Computed values

Task: estimate the r2SCAN+rVV10 result for butanethiol adsorbed on amorphous SiO2 with 4.1 Si-CH3 per nm² (1.45 nm² cell) (remark: not checked against measurements; one patch of a glass that a learned potential made; the slab may have a lower form).
Answer: energy change on adsorption of the intact molecule (negative if bound) -0.58 eV